Compound & Case & Theory & Remark & ⁴⁷Ti isotropic hyperfine coupling constant [MHz] & ⁴⁷Ti anisotropic hyperfine coupling b (A∥ = a + 2b) [MHz] \\
\hline
rutile (O$_2$Ti) & substitutional Tc on the Ti site ($\mathrm{Tc_{Ti}}$), charge 0, spin 3/2, about D2h symmetry, nucleus: Ti with 6 O at 1.93 to 2.00 Å, 3.57 Å from the atom with the most spin, mean of 4 alike & HSE06 & hardly checked against measurements for such a metal & -0.28 & -0.17 \\